Simulation summary

MS2 predicts that a W dopant on a Ge site in tetragonal GeS2 (No. 122) (1 out of 10) has an energy of substitution of 1.42 eV.
DFT-HSE06 gives Sn substituting for Al (next to 4 Pt) in Pt2CuAl3 (P-4m2) (1 in 12) (remark: doubtful: it includes the strain energy of another functional's geometry) an energy of substitution of 0.91 eV.
DFT (LDA) predicts that an Ag dopant on a Sb site in rhombohedral Sb2Se2Te (No. 166) (1 out of 14) (remark: doubtful: it includes the strain energy of another functional's geometry) has an energy of substitution of 0.76 eV.
DFT-PBEsol predicts that a Pt dopant on a Co site (next to 6 Sc and 3 Zn) in trigonal ZnCoSc (No. 157) (1 out of 9) has an energy of substitution of -1.78 eV.
DFT-HSE06 predicts that a Cd dopant on an In site (site 2 of 4) in orthorhombic ordered In0.75Ga0.25As (No. 38) (1 out of 12) (remark: doubtful: it includes the strain energy of another functional's geometry) has an energy of substitution of 1.08 eV.
DFT (LDA) predicts that Pd substituting for Ag (next to 5 Ag and 7 Au) in Au7Ag5 (C2/m) (1 in 15) (remark: doubtful: it includes the strain energy of another functional's geometry) has an energy of substitution of -0.09 eV.
DFT-PBEsol gives a Pb dopant on a Ga site in tetragonal Sn2GaSb (No. 122) (1 out of 8) an energy of substitution of 0.69 eV.
r2SCAN+D3(BJ)-ATM gives Ca substituting for Cd in chalcopyrite CdSnP2 (I-42d) (1 in 8) an energy of substitution of -1.26 eV.